DFT results

| Formula | Space group | Functional | Result |
|---|---|---|---|
| La4Pb3 | #220 | r2SCAN | mean Bader charge (La) 1.37 e; mean Bader charge (Pb) -1.83 e |
| Rb2CoAuO4 | Amm2 | r²SCAN+U | mean Bader charge (Rb) 0.87 e; mean Bader charge (Co) 1.40 e; mean Bader charge (Au) 1.04 e; mean Bader charge (O) -1.05 e |
| Lu4Po3S4 | C2/m | r²SCAN+rVV10 | mean Bader charge (Lu) 1.91 e; mean Bader charge (Po) -0.77 e; mean Bader charge (S) -1.33 e |
| TiSnS2 | #156 | r²SCAN+rVV10 | mean Bader charge (Ti) 1.76 e; mean Bader charge (Sn) 0.43 e; mean Bader charge (S) -1.09 e |
| Hf2PtGa2 | P4/mbm | r2SCAN | mean Bader charge (Hf) 1.50 e; mean Bader charge (Pt) -1.72 e; mean Bader charge (Ga) -0.63 e |
| Li4RuH6 | #167 | r2SCAN | mean Bader charge (Li) 0.88 e; mean Bader charge (Ru) -0.15 e; mean Bader charge (H) -0.56 e |
| NbFe4Pt5 | #123 | r2SCAN | mean Bader charge (Nb) 1.15 e; mean Bader charge (Fe) 0.77 e; mean Bader charge (Pt) -0.85 e |
| Hf2RhIrBi2 | #6 | r2SCAN | mean Bader charge (Hf) 1.70 e; mean Bader charge (Rh) -1.39 e; mean Bader charge (Ir) -1.76 e; mean Bader charge (Bi) -0.12 e |
| Mg3MnNi8 | R3m | r2SCAN | mean Bader charge (Mg) 1.60 e; mean Bader charge (Mn) 0.61 e; mean Bader charge (Ni) -0.68 e |
| SrSn4Te6 | #1 | r²SCAN+rVV10 | mean Bader charge (Sr) 1.47 e; mean Bader charge (Sn) 0.66 e; mean Bader charge (Te) -0.69 e |
| AgCu2GeSe4 | #121 | r2SCAN | mean Bader charge (Ag) 0.34 e; mean Bader charge (Cu) 0.47 e; mean Bader charge (Ge) 0.96 e; mean Bader charge (Se) -0.56 e |
| Sc4CoRhCu2 | #166 | r2SCAN | mean Bader charge (Sc) 1.49 e; mean Bader charge (Co) -1.50 e; mean Bader charge (Rh) -1.98 e; mean Bader charge (Cu) -1.25 e |
| Ca2Au4Al3Sn | P-4m2 | r2SCAN | mean Bader charge (Ca) 1.45 e; mean Bader charge (Au) -1.96 e; mean Bader charge (Al) 1.58 e; mean Bader charge (Sn) 0.18 e |
| MgAg4Al2 | #166 | r2SCAN | mean Bader charge (Mg) 1.60 e; mean Bader charge (Ag) -0.92 e; mean Bader charge (Al) 1.03 e |
| Na2GaPuBr6 | R3 | r²SCAN+U | mean Bader charge (Na) 0.88 e; mean Bader charge (Ga) 0.70 e; mean Bader charge (Pu) 1.95 e; mean Bader charge (Br) -0.74 e |
| KCeTeBr2 | #63 | r²SCAN+rVV10 | mean Bader charge (K) 0.85 e; mean Bader charge (Ce) 1.81 e; mean Bader charge (Te) -1.17 e; mean Bader charge (Br) -0.75 e |
| Zr3Rh4P4 | Immm | r2SCAN | mean Bader charge (Zr) 1.70 e; mean Bader charge (Rh) -0.46 e; mean Bader charge (P) -0.82 e |
| CrAl5 | #182 | r2SCAN | mean Bader charge (Cr) -0.26 e; mean Bader charge (Al) 0.05 e |
| LiRh2Si | Fm-3m | r2SCAN | mean Bader charge (Li) 0.83 e; mean Bader charge (Rh) -0.80 e; mean Bader charge (Si) 0.77 e |
| Na3PaS4 | Cmmm | r2SCAN | mean Bader charge (Na) 0.86 e; mean Bader charge (Pa) 2.35 e; mean Bader charge (S) -1.24 e |
| TaNi6In | P4/mmm | r2SCAN | mean Bader charge (Ta) 1.36 e; mean Bader charge (Ni) -0.32 e; mean Bader charge (In) 0.53 e |
| Sr2Pd6GeBi | #12 | r2SCAN | mean Bader charge (Sr) 1.46 e; mean Bader charge (Pd) -0.51 e; mean Bader charge (Ge) 0.23 e; mean Bader charge (Bi) -0.08 e |
| Bi3SnSe6 | #11 | r²SCAN+rVV10 | mean Bader charge (Bi) 1.12 e; mean Bader charge (Sn) 1.06 e; mean Bader charge (Se) -0.73 e |
| Cs2Hg3Ti2S8 | #2 | r²SCAN+rVV10 | mean Bader charge (Cs) 0.84 e; mean Bader charge (Hg) 0.51 e; mean Bader charge (Ti) 1.78 e; mean Bader charge (S) -0.85 e |
| Ti3NbAl2 | P-3m1 | r2SCAN | mean Bader charge (Ti) 0.87 e; mean Bader charge (Nb) -0.47 e; mean Bader charge (Al) -1.07 e |
| Y3Sc7Pt4 | #12 | r2SCAN | mean Bader charge (Y) 1.49 e; mean Bader charge (Sc) 1.12 e; mean Bader charge (Pt) -3.08 e |
| Ca4Ti3O10 | #139 | r2SCAN | mean Bader charge (Ca) 1.62 e; mean Bader charge (Ti) 2.34 e; mean Bader charge (O) -1.35 e |
| Ba2SmCu3O6 | #123 | r²SCAN+U | mean Bader charge (Ba) 1.54 e; mean Bader charge (Sm) 2.19 e; mean Bader charge (Cu) 0.86 e; mean Bader charge (O) -1.31 e |
| BaCu2Zn | R-3m | r2SCAN | mean Bader charge (Ba) 1.14 e; mean Bader charge (Cu) -0.49 e; mean Bader charge (Zn) -0.17 e |
| CaWN3 | #12 | r2SCAN | mean Bader charge (Ca) 1.56 e; mean Bader charge (W) 2.49 e; mean Bader charge (N) -1.35 e |
| AlGeSe3 | #162 | r²SCAN+rVV10 | mean Bader charge (Al) 2.17 e; mean Bader charge (Ge) 0.75 e; mean Bader charge (Se) -0.97 e |
| BaMgAgAs2 | #119 | r2SCAN | mean Bader charge (Ba) 1.36 e; mean Bader charge (Mg) 1.60 e; mean Bader charge (Ag) -0.24 e; mean Bader charge (As) -1.36 e |